Calculated properties

When PtNi3Al4 in P4/mmm, #123 is calculated with DFT (LDA), the N(E) within ~0.2 eV of EF is 0.407 states/eV per atom. We ran DFT-PBE on LuN2 in Fm-3m and found that its N(E) within ~0.2 eV of EF is 1.245 states/eV per atom and its Fermi-surface average of vF is 3.536 10⁵ m/s. When AuAg2Sn in Fm-3m, #225 is calculated with DFT-PBEsol, the N(E) within ~0.2 eV of EF is 0.274 states/eV per atom and the Fermi-surface average of vF is 11.07 10⁵ m/s. When ScNbNi2 in Pm (+1.2% uniaxial strain along [100]) is calculated with DFT-PBE, the N(E) within ~0.2 eV of EF is 0.750 states/eV per atom and the Fermi-surface average of vF is 2.028 10⁵ m/s. When Ti3CrN4 in Pm-3m is calculated with DFT-PBE, the N(E) within ~0.2 eV of EF is 0.382 states/eV per atom, the spin polarization ratio near the Fermi energy is -6.54 % and the maximum atom-resolved spin moment is 2.132 μB. When HfV2WN2 in P4mm, #99 is calculated with DFT-PBE, the N(E) within ~0.2 eV of EF is 0.539 states/eV per atom. We ran DFT (LDA) on Lu2FeAl3 in R-3m, #166 and found that its N(E) within ~0.2 eV of EF is 0.848 states/eV per atom, its spin polarization ratio near the Fermi energy is -22.72 % and its maximum atom-resolved spin moment is 1.712 μB. When FeCo2Ni in P4mm, #99 is calculated with revTPSS, the N(E) within ~0.2 eV of EF is 0.791 states/eV per atom, the Fermi-surface average of vF is 3.569 10⁵ m/s, the spin polarization ratio near the Fermi energy is -61.36 % and the maximum atom-resolved spin moment is 2.654 μB.